When Mo on In's site next to interstitial O in bixbyite In2O3 (space group Ia-3) (charge 0, spin 1/2, on the In site with 6 O at a mean 2.19 Å, about C1 symmetry, nucleus: In with 6 O at 2.12 to 2.22 Å, 3.32 Å from the atom with the most spin) is calculated with PBEsol on HSE06 geometries, the Voronoi spin population of the atom is 0.004 electrons.
We ran HSE06 on a substitutional Cd impurity at the Ga site neighboring a substitutional B impurity at the Ga site in gallium mononitride (charge 0, spin 1/2, about C1 symmetry, nucleus: Cd with 4 N at 2.14 to 2.35 Å, part of the defect, 2.35 Å from the atom with the most spin) and found that its Voronoi spin population of the atom is 0.038 electrons, its s-orbital spin population in the atom's PAW sphere is -0.014 electrons, its p-orbital spin population in the atom's PAW sphere is 0.022 electrons, its d-projected spin magnetization within the atom's PAW sphere is 0.032 electrons and its f-electron spin density integrated over the atomic PAW sphere is 0.002 electrons.
We ran DD-PBE0 on HSE06 geometries on a substitutional In impurity at the Sn site neighboring a substitutional Ga impurity at the Sn site in tetragonal rutile tin(IV) oxide (charge -1, spin 1/2, about Cs symmetry, nucleus: Sn with 6 O at 2.04 to 2.07 Å, 4.78 Å from the atom with the most spin) and found that its Voronoi spin population of the atom is 0.000 electrons.
When Hf on Al's site next to Ti on Al's site in wurtzite AlN (space group P63mc) (charge +1, spin 1/2, about Cs symmetry, nucleus: Hf with 5 N at 2.01 to 2.90 Å, part of the defect, 3.15 Å from the atom with the most spin) is calculated with HSE06, the Voronoi spin population of the atom is 0.029 electrons, the p-orbital spin population in the atom's PAW sphere is 0.001 electrons and the d-projected spin magnetization within the atom's PAW sphere is 0.024 electrons.
We ran HSE06 on H in an interstitial position neighboring a substitutional Si impurity at the In site in indium monophosphide (charge +1, spin 1/2, about C3v symmetry, nucleus: In with 4 P at 2.55 to 2.56 Å, 6.23 Å from the atom with the most spin, mean of 3 alike) (remark: this charge is never the stable one) and found that its Voronoi spin population of the atom is 0.004 electrons, its s-orbital spin population in the atom's PAW sphere is 0.001 electrons and its p-orbital spin population in the atom's PAW sphere is 0.003 electrons.
When As on Si's site next to Cl on C's site in 4H-SiC (space group P63mc) (4H polytype, charge -1, spin 1/2, on the hexagonal site of C and the hexagonal site of Si, about C1 symmetry, nucleus: Si with 4 C at 1.88 to 1.89 Å, 2.66 Å from the atom with the most spin) is calculated with HSE06, the Voronoi spin population of the atom is 0.062 electrons, the s-orbital spin population in the atom's PAW sphere is 0.002 electrons, the p-orbital spin population in the atom's PAW sphere is 0.003 electrons and the d-projected spin magnetization within the atom's PAW sphere is 0.014 electrons.
We ran HSE06 on Fe on Ga's site next to Sn on Ga's site in β-Ga2O3 (space group C2/m) (charge +1, spin 5/2, on the Ga site with 6 O at a mean 2.00 Å and the Ga site with 6 O at a mean 2.00 Å, about C1 symmetry, nucleus: Sn with 6 O at 2.01 to 2.10 Å, part of the defect, 3.19 Å from the atom with the most spin) and found that its Voronoi spin population of the atom is 0.000 electrons.
When a substitutional Mg impurity at the Si site neighboring a substitutional Ga impurity at the Si site in low quartz (silicon(IV) oxide) (charge 0, spin 1/2, about C1 symmetry, nucleus: Si with 4 O at 1.58 to 1.72 Å, 2.42 Å from the atom with the most spin) is calculated with r2SCAN on HSE06 geometries, the Voronoi spin population of the atom is 0.002 electrons.